Computed values

## amorphous Al$_{2}$O$_{3}$ surface bearing 7.2 OH groups per nm², reaction O-H* + MoCl5 → O-MoCl4* + HCl at a full inhibitor layer of acetylacetone (enol) (bound by Hacac + OH* → C5H7O2* + H2O; 3.6 per nm²), 1.11 nm² surface unit cell
r2SCAN+rVV10 results
remark: a surface atom is drawn up, over an unknown barrier; an unconfirmed saddle; one patch of a glass that a learned potential made; the slab has a lower form
reacting H-Cl distance at the transition state: 1.45 Å
reacting Mo-O distance at the transition state: 1.89 Å
reacting O-H distance at the transition state: 1.37 Å
reacting Mo-Cl distance at the transition state: 2.73 Å

## amorphous SiO2 with 4.1 OH per nm², reaction O-H* + MoCl5 → O-MoCl4* + HCl at a full inhibitor layer of trimethoxy(phenyl)silane (bound by SiPh(OMe)3 + H* → SiC8H11O2* + CH4O; 2.1 per nm²), 1.45 nm² cell
r2SCAN+rVV10 results
remark: an unconfirmed saddle; one patch of a glass that a learned potential made; the slab has a lower form
reacting H-Cl distance at the transition state: 1.33 Å
reacting Mo-O distance at the transition state: 1.88 Å
reacting O-H distance at the transition state (shortest of 3): 0.96 Å
reacting O-H distance at the transition state (longest of 3): 1.97 Å
reacting Mo-Cl distance at the transition state: 2.74 Å

## β-Si$_{3}$N$_{4}$(0001) with 6.0 OH/nm² and 6.0 NH/nm², reaction O-H* + MoO2Cl2 → O-MoO2Cl* + HCl at a full inhibitor layer of bis(dimethylamino)dimethylsilane (bound by SiMe2(NMe2)2 + H* → SiC4H12N* + C2H7N; 2.0 per nm²), 1.50 nm² surface unit cell
r2SCAN+rVV10 results
remark: an unconfirmed saddle; the slab has a lower form
reacting H-Cl distance at the transition state: 1.47 Å
reacting Mo-O distance at the transition state: 2.04 Å
reacting O-H distance at the transition state: 1.30 Å
reacting Mo-Cl distance at the transition state: 3.51 Å

## amorphous TiO2 with 4.1 OH per nm², reaction O-H* + MoCl5 → O-MoCl4* + HCl at a full inhibitor layer of (dimethylamino)trimethylsilane (bound by SiMe3(NMe2) + H* → SiC3H9* + C2H7N; 3.4 per nm²), less one molecule per cell,, 1.46 nm² cell
r2SCAN+rVV10 results
remark: one patch of a glass that a learned potential made
reacting H-Cl distance at the transition state: 1.46 Å
reacting Mo-O distance at the transition state: 1.92 Å
reacting O-H distance at the transition state: 1.31 Å
reacting Mo-Cl distance at the transition state: 2.70 Å